Simulation summary

crystal; space group; system; functional; remark; result
MoReS2Se2; P1; -; PBE+D3(BJ); doubtful: the cell's symmetry or starting geometry may have kept it from a lower structure; DOS within ~0.4 eV of EF 0.405 states/eV per atom
InN (indium nitride); -; (11-20) slab, 5.3 Å thick film; PET-OMat-S (machine-learned potential); -; E_surf 1.30 J/m^2